{"formula": "SnGe4Se3Te2", "sg": "#107", "xc": "LDA", "remark": "doubtful: it includes the strain energy of another functional's geometry", "ΔH_f [eV/atom]": -0.21}
{"formula": "Co4FePtNi12", "sg": "#2", "xc": "HSE12", "computed energy gap [eV]": 0.00}
{"formula": "Nb4TeS7", "sg": "P3m1", "case": "+3.38% shear strain between [11-20] and [0001]", "xc": "rev-vdW-DF2", "DOS within ~0.4 eV of E_F [states/eV per atom]": 0.537, "energy difference ΔE with respect to the unstrained lattice [meV atom⁻¹]": 1.156, "shear stress τ [GPa]": 0.543}
{"formula": "Cr3Fe", "sg": "#63", "xc": "PBEsol", "spin polarisation in the vicinity of the Fermi level [%]": 50.90, "largest on-site spin moment [Bohr magnetons]": 1.039}
{"formula": "RhCu5", "sg": "#164", "xc": "MACE-MPA-0 (machine-learned potential)", "ΔH_f [eV/atom]": 0.03}
{"formula": "LaCoH5", "sg": "Immm", "case": "at 2 GPa", "xc": "r2SCAN", "DOS within ~0.2 eV of E_F [states/eV per atom]": 0.099}
{"formula": "CsSnH", "sg": "P21/m", "xc": "r2SCAN", "minimum optical phonon frequency ω_min at the Γ point (imaginary modes negative) [cm^-1]": 46.77}
{"formula": "Ir7Ni", "sg": "Fm-3m", "xc": "WC", "remark": "doubtful: the smearing may have much effect on the result", "largest on-site spin moment [Bohr magnetons]": 0.737}
{"formula": "CoNi5", "sg": "#10", "xc": "SOGGA11", "mean atomic volume [Å3/atom]": 11.7}
{"formula": "Sn3Ge2", "sg": "#8", "xc": "HSEsol", "DOS within ~0.2 eV of E_F [states/eV per atom]": 0.368}
{"formula": "NdCuSi", "sg": "#129", "xc": "r2SCAN", "DOS within ~0.2 eV of E_F [states/eV per atom]": 1.051, "spin polarisation in the vicinity of the Fermi level [%]": 73.28, "largest on-site spin moment [Bohr magnetons]": 2.840}
{"formula": "AsAlNSb", "sg": "#156", "xc": "PBEsol", "DOS within ~0.2 eV of E_F [states/eV per atom]": 0.287}